Crystal & Space group & Case & Functional & Remark & Result \\
\hline
amorphous InGaZnO4 surface with 6.9 OH groups per nm² & - & band of the Ga-O stretch of OH bonded to Ga (the higher in wavenumber of 2 such; one mode per cell) at the reacting site before the step O-ZrCl3* + H2O → O-ZrCl2(OH)* + HCl (earlier: ZrCl4 binds at O-H and loses Cl as HCl), in-plane cell area of 1.2 nm² & PBEsol & such values missed their lab check in r2SCAN+rVV10; one small patch, and a learned potential made the glass; other bonds also changed, which the equation doesn't show & harmonic frequency 667 1/cm \\
2H-tungsten disulfide & - & chlorine on the sulfur site next to hydrogen in an interstitial position, 2H polytype, at the measured lattice, charge -1, Cs symmetry, local vibrational mode: the 3rd highest of 5 & RPBE & - & harmonic vibrational frequency 813 1/cm \\
OH-terminated α-cristobalite SiO2(101) with 4.9 single Si-OH groups per nm² & - & band of the O-H stretch of hydrogen-bonded OH bonded to Hf (one mode per cell) at the reacting site before the step O-Hf(C5H5)(OH)2* + H2O → O-Hf(OH)3* + CpH (earlier: HfCp(NMe2)3 binds at O-H and loses NMe2 as HNMe2, then H2O replaces the grafted group's NMe2 with OH, releasing HNMe2 (twice)), in-plane cell area of 1.6 nm² & PBEsol & such values missed their lab check in r2SCAN+rVV10 & harmonic frequency 3412 1/cm \\
hydroxylated α-Al2O3(0001), with 15.3 bridging OH per nm² & - & band of the C-O stretch of CO bonded to Ru (the lower in wavenumber of 2 such; one mode per cell) at the reacting site after the step Ru(dmbd)(CO)3 → Ru(dmbd)(CO)2* + CO (dmbd = 2,3-dimethylbutadiene), 1.4 nm² cell & rev-vdW-DF2 & such values missed their lab check in r2SCAN+rVV10; the product may have lower forms & harmonic frequency 1916 1/cm \\
Mo(110) (clean) & - & band of the antisymmetric deformation of CH3 bonded to three Mo (mixed with the umbrella of CH3 bonded to three Mo; the lower in wavenumber of 2 such; one mode per cell) at the reacting site before the step Me* → CH2* + H* (earlier: Me is adsorbed alone), in-plane cell area of 1.1 nm² & PBEsol & such values missed their lab check in r2SCAN+rVV10 & harmonic frequency 1231 1/cm \\
molybdenite (molybdenum disulphide) & No. 194 & fluorine on the sulfur site next to nitrogen on the sulfur site, 2H polytype, at the measured lattice, charge 0, C3v symmetry, local vibrational mode: the highest of 3 & PBEsol & - & harmonic vibrational frequency 606 1/cm \\
AlN(10-10) with NH2 and H coadsorbed one per site on all first-layer Al and N atoms respectively & - & band of the Al-N stretch of NH2 bonded to Al (mixed with the rock of NH2 bonded to Al; motion of the slab's own bonds; 5 modes per cell) at the reacting site after the step N-H* + MoO2Cl2 → N-MoO2Cl* + HCl, in-plane cell area of 0.9 nm² & PBEsol & the product may have lower forms & intensity-weighted centroid of the harmonic frequencies 722 1/cm \\
zinc-blende AlAs & F-43m & C on As's site next to interstitial H, charge 0, C3v symmetry, local vibrational mode: the 2nd highest of 9, 2-fold degenerate & HSE06 at r2SCAN's lattice & - & harmonic wavenumber for a supercell of 64 lattice sites with single-k-point sampling 716 1/cm \\
β-Si3N4(0001) with 6.0 NH2/nm² and 6.0 NH/nm² & - & band of the Ru-C stretch of CH bonded to two C and Ru (2 modes per cell) at the reacting site after the step N-H* + RuCp2 → N-Ru(C5H5)* + CpH, in-plane cell area of 1.5 nm² & rev-vdW-DF2 & such values missed their lab check in r2SCAN+rVV10; the product may have lower forms; less sure, as it couples to atoms that were held & intensity-weighted centroid of the harmonic frequencies 440 1/cm \\
bare Ru(0001) & - & band of the antisymmetric Mo-F stretch of F bonded to Mo and Ru (mixed with the Ru-F stretch of F bonded to Mo and Ru; skeletal bend at Mo bonded to five F and three Ru; the lower in wavenumber of 2 such; one mode per cell) at the reacting site after the step MoF6 → MoF5* + F*, 1.0 nm² cell & r2SCAN+rVV10 & such values missed their lab check in r2SCAN+rVV10; the product may have lower forms & harmonic frequency 336 1/cm \\
2×2 adatom structure of clean Si(111) & - & band of the Si-Si stretch of SiH bonded to two Cl and Si (mixed with the symmetric Si-Cl stretch of Cl bonded to Si; motion of the slab's own bonds; one mode per cell) at the reacting site after the step SiH2Cl2(g) → SiHCl2* + H* (at an adatom and the nearest rest atom (bare Si and bare Si)), in-plane cell area of 1.5 nm² & r2SCAN+rVV10 & the product may have lower forms; less sure, as it couples to atoms that were held & harmonic frequency 449 1/cm; harmonic frequency with H replaced by D 441 1/cm \\
Ir(111) (clean) & - & gain peak (mostly the Si-H stretch of SiH bonded to three Ir) in the infrared difference spectrum (after less before, reacting groups only, field normal to the surface, 20 cm-1 line width) of the step SiH2Cl* → SiH2* + Cl* (earlier: SiH2Cl2 dissociates at its bond to Cl), in-plane cell area of 1.0 nm² & r2SCAN+rVV10 & such values missed their lab check in r2SCAN+rVV10; one H had left the Si atom beforehand, which the equation doesn't show; the product may have lower forms & harmonic frequency 2209 1/cm \\
Ge(100)-(2×1), with one SH and one H on each dimer, and every SH on the same side of the row & - & band of the Ge-S stretch of SH bonded to Ge (mixed with the Ge-S stretch of S bonded to Ge and Si; 2 modes per cell) at the reacting site after the step S-H* + SiMe3(NMe2) → S-SiMe3* + HNMe2, 1.3 nm² cell & rev-vdW-DF2 & the product may have lower forms & intensity-weighted centroid of the harmonic frequencies 359 1/cm \\
zinc-blende Si0.5Ge0.5 & - & fluorine in an interstitial position next to oxygen in an interstitial position, an ordered alloy, charge +1, Cs symmetry, local vibrational mode: the highest of 5, mainly a stretch of Si-O & r2SCAN & - & harmonic vibrational frequency 973 1/cm; harmonic wavenumber for a supercell of 64 lattice sites with single-k-point sampling 969 1/cm; harmonic LVM frequency with the defect's ¹⁶O replaced by ¹⁸O 934 1/cm; wavenumber ν̃ in the harmonic approximation (Si-30 replacing one Si-28 atom 1.61 Å away from the defect's O) 964 1/cm \\
cubic gallium phosphide & - & nitrogen on the phosphorus site next to a phosphorus monovacancy, charge +3, Cs symmetry, local vibrational mode: the 3rd highest of 3 & RPBE at r2SCAN's lattice & - & harmonic wavenumber for a supercell of 64 lattice sites with single-k-point sampling 422 1/cm \\
hydroxylated hexagonal La2O3(0001), with 10.0 OH per nm² & - & band of the Hf-Cl stretch of Cl bonded to Hf (one mode per cell) at the reacting site after the step O-H* + O-HfCl3* → (O)2HfCl2* + HCl (earlier: HfCl4 binds at O-H and loses Cl as HCl), 1.2 nm² cell & rev-vdW-DF2 & such values missed their lab check in r2SCAN+rVV10; one of several forms of this termination; the product may have lower forms; less sure, as it couples to atoms that were held & harmonic frequency 320 1/cm \\
bare Rh(111) & - & band of the rock of CH3 bonded to two Rh (the higher in wavenumber of 2 such; one mode per cell) at the reacting site after the step AlMe3 → AlMe2* + Me*, 1.0 nm² cell & rev-vdW-DF2 & such values missed their lab check in r2SCAN+rVV10; the product may have lower forms & harmonic frequency 760 1/cm \\
W(110) (clean) & - & band of the bend of CH bonded to two C and W (mixed with the bend of CH bonded to two C and three W; C-C stretch of CH bonded to two C and W; the higher in wavenumber of 2 such; one mode per cell) at the reacting site after the step RuCp2 → Ru(C5H5)* + C5H5*, in-plane cell area of 1.1 nm² & rev-vdW-DF2 & such values missed their lab check in r2SCAN+rVV10; the product may have lower forms & harmonic frequency 982 1/cm \\
wurtzite gallium nitride & - & boron on the gallium site next to interstitial nitrogen, charge +1, Cs symmetry, local vibrational mode: the highest of 8, mainly a stretch of N-N & RPBE at r2SCAN's lattice & - & harmonic vibrational frequency 1447 1/cm \\
ferroelectric orthorhombic hafnia & - & nitrogen on the oxygen site next to scandium on the hafnium site, charge +3, at a 3-fold site of O, C1 symmetry, local vibrational mode: the 2nd highest of 2, an asymmetric O-N-O stretch & PBEsol at r2SCAN's lattice & its lab check passed, but had no case like this & harmonic vibrational frequency 922 1/cm \\
4H-silicon carbide & - & magnesium on the silicon site next to vanadium on the silicon site, 4H polytype, charge 0, Cs symmetry, local vibrational mode: the 2nd highest of 3, mostly of atoms other than the defect's Mg, in a phonon gap & PBEsol at r2SCAN's lattice & its lab check passed, but had no case like this & harmonic wavenumber for a supercell of 96 lattice sites with single-k-point sampling 696 1/cm \\
HfSiO4 (hafnium silicate) & No. 141 & nitrogen on the oxygen site next to phosphorus on the silicon site, charge +1, Cs symmetry, local vibrational mode: the only one & PBEsol at r2SCAN's lattice & its lab check passed, but had no case like this; may lie within the host's longitudinal optical band & harmonic vibrational frequency 1100 1/cm \\